{"formula": "surface reaction CH3C(O)CHO* + O* ⟶ CH3C(O)CO* + OH* on the Cu(111) slab", "xc": "r²SCAN+rVV10//rev-vdW-DF2", "remark": "the same calculation in rev-vdW-DF2 missed its lab check", "ΔE‡ from the separately adsorbed reactants [eV]": 1.33}
{"formula": "the first transition state in the aqueous cleavage of the Si-Si bond of SiF-Si under the dimer of a nine-atom cage cut from Si(100) and capped with H (a cluster model of silicon) by water", "case": "3 further explicit waters, in pure water, direct path with no adduct; at this point: Si-O forms, Si-Si breaks and 2 H transfers", "xc": "B3LYP-D4/C-PCM", "remark": "a structure keeps a stray imaginary mode; the vibrations don't confirm a saddle", "Si–Si distance to the leaving group [Å]": 3.576, "magnitude of the imaginary vibrational frequency [1/cm]": 19, "bond-forming Si–O distance [Å]": 1.699, "angle between the forming bond and the leaving-group bond [degrees]": 166}
{"formula": "Ba + W system (two neutral atoms in free space)", "case": "most stable electronic state found, E = 0 for the dissociated atoms", "xc": "scalar-relativistic CCSD(T)", "remark": "not checked against measurements; lacks spin-orbit coupling, which matters here", "E_int at R = 1.2 Å [eV]": 136.2, "E_int at R = 1.3 Å [eV]": 89.41, "E_int at R = 1.4 Å [eV]": 58.84, "E_int at R = 1.5 Å [eV]": 38.28, "E_int at R = 1.6 Å [eV]": 24.39, "E_int at R = 1.8 Å [eV]": 9.156}
{"formula": "antiparallel bilayer of SnS2 on H-MoTe2 in AbA CbA stacking", "case": "registry given bottom first, anions in caps, strained to a shared lattice constant a", "xc": "HSE06 on r²SCAN+rVV10 geometries", "remark": "not checked against measurements", "calculated band-gap energy [eV]": 0.50}
{"formula": "H-terminated 4H-SiC(0001) (one H per surface Si atom)", "case": "band of the bend of SiH bonded to three C (24 modes per cell), cell area 1.0 nm²", "xc": "DFT-PBEsol", "remark": "not checked against measurements", "per-cell infrared absorption intensity for light polarized normal to the surface [km/mol]": 0.0}
{"formula": "hydroxylated m-HfO2(-111) slab with 2.3 singly coordinated and 2.3 bridge-bonded OH groups per nm² of surface", "case": "O atom (in C8H8O2Ru; bonded to C, and to Hf of the surface) of the adsorbed product of the step Ru(chd)(CO)3 → Ru(chd)(CO)2* + CO (chd = 1,3-cyclohexadiene), coverage 0.76 × 10¹⁴ cm⁻²", "xc": "r²SCAN on r²SCAN+rVV10 geometries", "remark": "the product may have lower forms", "ground-state QTAIM charge of O [e]": -1.24, "Bader charge on core-ionised O, counting the hole's positive charge [e]": -0.75, "adsorbate Bader electron gain in the core-hole state (overstates charge transfer)": 0.15}
{"formula": "aqueous conversion of [Co(SO4)(H2O)5]⁺ (octahedral, singlet, ligand bound by 1 sulfuryl O) to [Co(SO4)(H2O)4]⁺ (octahedral, singlet, ligand bound by 2 sulfuryl O)", "case": "balanced by liquid water; ligand, in any protonation state: sulfate", "xc": "r²SCAN-D4/SMD//B3LYP-D4 with no outer waters", "remark": "not checked against measurements", "standard free energy change ΔG° at 25 °C [kJ mol⁻¹]": 4.8}
{"formula": "gaseous Hf(MeCp)2", "case": "name: bis(methylcyclopentadienyl)hafnium", "xc": "r²SCAN-D4//ωB97X-D3(BJ)", "remark": "not checked against measurements; a ground state's spin is unsure; more diffuse functions might bind the anion more", "adiabatic electron affinity (AEA) [eV]": 0.37}
{"formula": "SiF3N(CH3)2* → N(CH3)2* + SiF3* on the Si-terminated (10-11) surface of hexagonal MoSi2", "xc": "rev-vdW-DF2", "remark": "the saddle is mainly another motion than the bond's breaking", "TS N···Si distance (bond cleavage) [Å]": 1.94, "abs(ν_imag) at the TS, rigid slab [1/cm]": 31, "net adsorbate charge at the transition state from Bader analysis [e]": -0.38, "ΔZPE‡ (forward) [eV]": 0.00}
{"formula": "aqueous complexation reaction Co(H2PO4)(H2O)5⁺ + H2PO4⁻ = Co(H2PO4)2(H2O)4⁰ + H2O", "case": "ligand, in any protonation state: phosphate", "xc": "PBE0-D3(BJ)/SMD//B3LYP-D4 with 12 explicit outer waters", "remark": "the same calculation in ωB97M-V/SMD missed its lab check; the method's mean absolute error on like measurements is 2.2 log units", "log10 of the stability constant at 25 °C": 1.6}
{"formula": "reduced-density amorphous InGaZnO4 (ρ = 5.53 g cm⁻³)", "case": "O atom (neighbours Ga at 1.81 Å (which has 4 O), Ga at 1.83 Å (4 O); 2.63 Å from the defect) at an O vacancy holding one H (charge +1; as H on metal; the missing O was bonded to 1 In, 2 Ga and 1 Zn; nearest metals Ga at 1.7 Å, In at 2.5 Å, Ga at 2.6 Å, Zn at 2.7 Å and Ga at 3.4 Å)", "xc": "LAK on r²SCAN geometries", "remark": "such values missed their lab check; a learned potential made the glass; the sign means little, as η is near 1", "¹⁷O QCC (C_Q) [MHz]": 4.78, "quadrupolar asymmetry parameter ηQ": 0.96}
{"formula": "reaction Ir(acac)3* → Ir(CH3C(O)CC(CH3)O)(acac)2* + H* on Ir(111) precovered with 5.0 O per nm²", "case": "1.61 nm² cell, acac: acetylacetonate", "xc": "harmonic transition-state theory on RPBE//rev-vdW-DF2", "remark": "any barrier to entering the layer is left out; may be too fast, as any rise to the separated fragments isn't counted", "log10(sr) at 300 °C, with sr the reactive sticking coefficient without blocking by the layer": -36.1}